Computed values

Formula & Symmetry & Case & Functional & Remark & Result & experimental value \\
\hline
tetragonal Ir$_{4}$PdSc$_{5}$ & P4/mmm, tetragonal & - & MACE-MPA-0 (machine-learned potential) & - & elastic constant C$_{44}$ 73.10 GPa; Poisson's ratio from the Hill-averaged bulk and shear moduli 0.326; polycrystalline longitudinal elastic wave velocity v$_{l}$ 4.594 km s⁻¹; isotropic aggregate V$_{S}$ 2.334 km s⁻¹; θ$_{D}$ from the mean sound velocity 302.6 K & - \\
tetragonal Pb$_{2}$SeSn$_{2}$Te$_{3}$ & I4/mmm, tetragonal & - & PET-OMAD-S (machine-learned potential) & - & elastic constant C$_{44}$ 8.69 GPa; Poisson's ratio from the Hill-averaged bulk and shear moduli 0.282; polycrystalline longitudinal elastic wave velocity v$_{l}$ 3.041 km s⁻¹; isotropic aggregate V$_{S}$ 1.675 km s⁻¹; θ$_{D}$ from the mean sound velocity 176.5 K & - \\
tetragonal AuCaMgSi$_{2}$ & I-4m2, tetragonal & - & MACE-MPA-0 (machine-learned potential) & - & elastic constant C$_{44}$ 38.27 GPa; Poisson's ratio from the Hill-averaged bulk and shear moduli 0.277; polycrystalline longitudinal elastic wave velocity v$_{l}$ 4.845 km s⁻¹; isotropic aggregate V$_{S}$ 2.691 km s⁻¹; θ$_{D}$ from the mean sound velocity 332.0 K & - \\
YNi2Ga & P63/mmc & - & PET-OMat-S (machine-learned potential) & - & elastic constant C$_{44}$ 36.58 GPa; Poisson's ratio from the Hill-averaged bulk and shear moduli 0.299; polycrystalline longitudinal elastic wave velocity v$_{l}$ 4.734 km s⁻¹; isotropic aggregate V$_{S}$ 2.535 km s⁻¹; θ$_{D}$ from the mean sound velocity 331.8 K & - \\
rhombohedral Mn$_{3}$Se$_{6}$V & R-3, rhombohedral & - & SevenNet-0 (machine-learned potential) & - & elastic constant C$_{44}$ 27.43 GPa; Poisson's ratio from the Hill-averaged bulk and shear moduli 0.253; polycrystalline longitudinal elastic wave velocity v$_{l}$ 3.835 km s⁻¹; isotropic aggregate V$_{S}$ 2.205 km s⁻¹; θ$_{D}$ from the mean sound velocity 265.0 K & - \\
hexagonal Al$_{3}$CoTi$_{2}$ & P6$_{3}$/mmc, hexagonal & - & PET-OMat-S (machine-learned potential) & - & elastic constant C$_{44}$ 99.17 GPa; Poisson's ratio from the Hill-averaged bulk and shear moduli 0.217; polycrystalline longitudinal elastic wave velocity v$_{l}$ 7.407 km s⁻¹; isotropic aggregate V$_{S}$ 4.453 km s⁻¹; θ$_{D}$ from the mean sound velocity 596.0 K & - \\
rhombohedral Al$_{2}$Ga$_{2}$P$_{3}$Sb & R3m, rhombohedral & - & PET-MAD-S 1.6 (machine-learned potential) & - & elastic constant C$_{44}$ 36.07 GPa; Poisson's ratio from the Hill-averaged bulk and shear moduli 0.261; Vickers hardness H$_{V}$ from an empirical formula 5.974 GPa; polycrystalline longitudinal elastic wave velocity v$_{l}$ 5.686 km s⁻¹; isotropic aggregate V$_{S}$ 3.235 km s⁻¹; θ$_{D}$ from the mean sound velocity 379.8 K & - \\
rhombohedral C$_{2}$TiV$_{2}$ & R-3m, rhombohedral & - & PET-OMAD-S (machine-learned potential) & - & elastic constant C$_{44}$ 88.86 GPa; Poisson's ratio from the Hill-averaged bulk and shear moduli 0.280; polycrystalline longitudinal elastic wave velocity v$_{l}$ 8.127 km s⁻¹; isotropic aggregate V$_{S}$ 4.494 km s⁻¹; θ$_{D}$ from the mean sound velocity 684.7 K & - \\
Ba2AuO2Br & R-3m & - & SevenNet-0 (machine-learned potential) & - & elastic constant C$_{44}$ 5.69 GPa; Poisson's ratio from the Hill-averaged bulk and shear moduli 0.384; polycrystalline longitudinal elastic wave velocity v$_{l}$ 3.208 km s⁻¹; isotropic aggregate V$_{S}$ 1.394 km s⁻¹; θ$_{D}$ from the mean sound velocity 154.1 K & - \\
rhombohedral F$_{6}$InTi & R-3, rhombohedral & - & SevenNet-l3i5 (machine-learned potential) & doubtful: it relaxed to a cell whose proportions differ from the given one's by over 8% & elastic constant C$_{44}$ 33.31 GPa; Poisson's ratio from the Hill-averaged bulk and shear moduli 0.327; polycrystalline longitudinal elastic wave velocity v$_{l}$ 4.699 km s⁻¹; isotropic aggregate V$_{S}$ 2.381 km s⁻¹; θ$_{D}$ from the mean sound velocity 298.3 K & - \\
tetragonal CdPb$_{4}$Se$_{5}$ & I4/mmm, tetragonal & lattice parameters set to CdSn$_{4}$Se$_{5}$ values & PET-OMat-S (machine-learned potential) & - & elastic constant C$_{44}$ 9.21 GPa; Poisson's ratio from the Hill-averaged bulk and shear moduli 0.325; polycrystalline longitudinal elastic wave velocity v$_{l}$ 3.276 km s⁻¹; isotropic aggregate V$_{S}$ 1.670 km s⁻¹; θ$_{D}$ from the mean sound velocity 185.5 K & - \\
rock-salt InAs & Fm-3m & on the lattice of InP & HSEsol & - & elastic constant C$_{44}$ 24.26 GPa; Poisson's ratio from the Hill-averaged bulk and shear moduli 0.344; polycrystalline longitudinal elastic wave velocity v$_{l}$ 4.830 km s⁻¹; isotropic aggregate V$_{S}$ 2.358 km s⁻¹; θ$_{D}$ from the mean sound velocity 290.3 K & unstrained InAs (F-43m): Poisson's ratio = 0.3, longitudinal speed of sound = 4.2 km/s, transverse speed of sound = 2.35 km/s; unstrained InAs (cubic, F-43m): Debye temperature = 251 K \\
trigonal C$_{4}$HfNbSi$_{2}$ & P3m1, trigonal & - & PET-OMat-S (machine-learned potential) & - & elastic constant C$_{44}$ 25.82 GPa; Poisson's ratio from the Hill-averaged bulk and shear moduli 0.348; polycrystalline longitudinal elastic wave velocity v$_{l}$ 6.461 km s⁻¹; isotropic aggregate V$_{S}$ 3.120 km s⁻¹; θ$_{D}$ from the mean sound velocity 445.8 K & - \\
tetragonal Co$_{8}$Cr & I4/mmm, tetragonal & - & MEAM (force field) & - & elastic constant C$_{44}$ 91.13 GPa; Poisson's ratio from the Hill-averaged bulk and shear moduli 0.325; polycrystalline longitudinal elastic wave velocity v$_{l}$ 5.851 km s⁻¹; isotropic aggregate V$_{S}$ 2.981 km s⁻¹; θ$_{D}$ from the mean sound velocity 446.2 K & - \\
Hg5ZnS4Te2 & P3m1 & on the lattice of Cd5ZnS4Te2 & PET-MAD-S 1.6+D3(BJ) (machine-learned potential) & - & elastic constant C$_{44}$ 9.94 GPa; Poisson's ratio from the Hill-averaged bulk and shear moduli 0.398; polycrystalline longitudinal elastic wave velocity v$_{l}$ 3.157 km s⁻¹; isotropic aggregate V$_{S}$ 1.299 km s⁻¹; θ$_{D}$ from the mean sound velocity 146.2 K & - \\
tetragonal BIn$_{4}$P$_{5}$ & I-4m2, tetragonal & - & GFN1-xTB (tight binding) & - & elastic constant C$_{44}$ 21.87 GPa; Poisson's ratio from the Hill-averaged bulk and shear moduli 0.368; Vickers hardness H$_{V}$ from an empirical formula 3.394 GPa; polycrystalline longitudinal elastic wave velocity v$_{l}$ 4.941 km s⁻¹; isotropic aggregate V$_{S}$ 2.255 km s⁻¹; θ$_{D}$ from the mean sound velocity 264.2 K & - \\